Simulation summary

When a surface Pt atom (bonded to H and 9 Pt; level with the adsorbate-free surface's top heavy atom; one of 6 alike) beside reacted B2H6 (split into B2H3 (on Pt) and 3 × H (on Pt)) on bare Pt(111) (coverage 0.94 per nm²) is calculated with RPBE ΔSCF on r2SCAN+rVV10 geometries (remark: its lab check passed, but had no case like this; other products may be lower), the Pt 4f7/2 core-level binding energy relative to E_F (calibrated against one experimental peak) is 70.89 eV and the Pt 4f7/2 binding energy shift relative to the substrate peak is -0.17 eV.